Simulation summary

* am-InGaZnO4 with a surface OH concentration of 6.9 per nm², C atom (in C2H6Si; bonded to 3 H and Si; C-Si 1.88 Å) of the adsorbed product of the step O-H* + O-SiMe2(NMe2)* → (O)2SiMe2* + HNMe2 (earlier: SiMe2(NMe2)2 binds at O-H and loses NMe2 as HNMe2), coverage 0.86 per nm²: r2SCAN on r2SCAN+rVV10 geometries (remark: one small patch, and a learned potential made the glass; the surface is metastable, as it has a lower form; the product may have lower forms) Bader charge of C (ground state) -0.72 e, Bader charge of C (with the core hole, counting its charge) -1.40 e, adsorbate's gain of Bader electrons with the core hole (which overstates the charge transfer) 0.13
* ScAl7N8 (Cm, no. 8), W_Sc, an ordered alloy: G0W0@r2SCAN + r2SCAN relaxation energies (remark: spin-orbit coupling matters here, and is left out; less sure for a partly filled d or f shell; an unsure finite-size correction; the host's gap may be too narrow; not converged with the cell's size; not checked against measurements) transition level above valence band (+3/+2) 2.14 eV
* reaction Ir(acac)3* + H* → Ir(acac)2* + Hacac* on Si-terminated IrSi(011) (axes b < a < c), Hacac: acetylacetone (enol), acac: acetylacetonate: harmonic transition-state theory on r2SCAN+rVV10//rev-vdW-DF2 (remark: the same calculation in rev-vdW-DF2 missed its lab check on barriers; only an estimate, as no saddle converged) log10 of the forward rate constant in s⁻¹ (200 °C, per site at unit coverages) -7.9, log10 of the forward rate constant in s⁻¹ (300 °C, per site at unit coverages) -4.1, log10 of the forward rate constant in s⁻¹ (400 °C, per site at unit coverages) -1.4, log10 of the backward rate constant in s⁻¹ (300 °C, per site at unit coverages) -31.5
* gaseous Ti(NH2)3(NMe2): PBE0-D3(BJ) shortest Ti-N distance (centre to ligand) 1.875 Å, longest Ti-N distance (centre to ligand) 1.906 Å, intrinsic atomic orbital charge on the central Ti 1.39 e, Bader charge on the central Ti 2.17 e
* *SiH3 → *SiH2 + *H over W(110): r2SCAN+rVV10//rev-vdW-DF2 (remark: not checked against measurements) reaction energy (each species adsorbed separately) -0.47 eV
* Si2N2O glass, reaction Si-O + HBr → Si-Br + H-O of one molecule with one Si-O bond, at one 1.63 Å bond picked for a low transition state and for a low product, with the attacked Si bonded to 3 O and 1 N, and the leaving O to 2 Si at an angle of 120° to the bond: PBE0-D3(BJ) on r2SCAN+rVV10 geometries (remark: not checked against measurements; a learned potential made the glass) energy of the molecule beside the bond before it reacts (relative to the free gas and the empty glass) 0.13 eV
* Al(Me-amd)(CH3)2 adsorbed on Ru(0001), Me-amd: N,N'-dimethylacetamidinate: detailed balance with unit sticking on optB88-vdW//rev-vdW-DF2 (remark: the same calculation in rev-vdW-DF2 missed its lab check on binding energies; a bond is so stretched that an adsorbate may be little more than its pieces; some starts fell apart, so it may be short-lived) log10 of the desorption rate constant in s⁻¹ (200 °C) -4.4, log10 of the desorption rate constant in s⁻¹ (300 °C) 0.2, log10 of the desorption rate constant in s⁻¹ (400 °C) 3.4
* •C≡Si3 defect near the Al2O3/4H-SiC(0001) interface, 0.9 Å into the 4H-SiC from interface 2, the C face, (000-1), of 4H-SiC against Al2O3, total charge 0, reaction: C• + H2 → C-H + H: HSE06 + transition-state theory with a kT/h prefactor (remark: one path at one site in one model; the released atom ends up bonded, not free; the products have a lower arrangement; this method missed its lab check) log10 of the zero-point-corrected reverse rate per second (at 125 °C) 9.5, log10 of the zero-point-corrected reverse rate per second (at 400 °C) 11.1
* H/Si(100)-(2×1) (1 ML, one H per dimer atom), surface Si atom (bonded to H and 2 Si, and to C of the adsorbate; 0.1 Å above the adsorbate-free surface's top heavy atom) beside reacted acetic acid (inserted into a surface Si-Si bond), coverage 0.85 per nm²: r2SCAN on r2SCAN+rVV10 geometries (remark: other products may be lower) Bader charge of Si (ground state) 1.25 e, Bader charge of Si (with the core hole, counting its charge) -0.05 e
* reaction Ir(acac)(CO)2* → Ir(acac)(CO)* + CO* on Ir(111) precovered with 7.4 Si per nm², 1.61 nm² cell, acac: acetylacetonate: RPBE//rev-vdW-DF2 (remark: only an estimate, as no saddle converged) activation barrier from the adsorbed reactant 0.56 eV, energy of the transition state relative to the gas-phase reactant 0.16 eV, energy of the transition state less that on the clean surface, both relative to the gas 0.33 eV
* beta-Si3N4 (P6_3/m, no. 176), Ag_i, charge -1: DFT-r2SCAN (remark: such values missed their lab check; the frozen core may make Si's shifts 10 to 20% too large) initial-state Si 2p binding-energy shift from the perfect crystal (one atom 2.5 Å from the defect's centre) -0.58 eV, initial-state Si 2p binding-energy shift from the perfect crystal (one atom 2.6 Å from the defect's centre) -0.24 eV, initial-state Si 2p binding-energy shift from the perfect crystal (one atom 2.7 Å from the defect's centre) -0.25 eV, initial-state Si 2p binding-energy shift from the perfect crystal (one atom 3.1 Å from the defect's centre, the lower in value of 2 sorts there) -0.40 eV, initial-state Si 2p binding-energy shift from the perfect crystal (mean over 2 atoms 3.1 Å from the defect's centre, the higher in value of 2 sorts there) -0.24 eV
* the aqueous oxidation of the Ge-H bond of GeH(GeH3)F-H (a cluster model of germanium) by HO2⁻, 3 further explicit waters, etchant at 1 mol/L, multistep oxidation: r2SCAN-D4/SMD//B3LYP-D4 (remark: this method missed its lab check; the change with temperature is unreliable; ωB97M-V's barriers for Ge and SiGe are far above those from measured etch rates) log10 of the Eyring rate per bond in s⁻¹ (80 °C, 1 mol/L of etchant) 2.7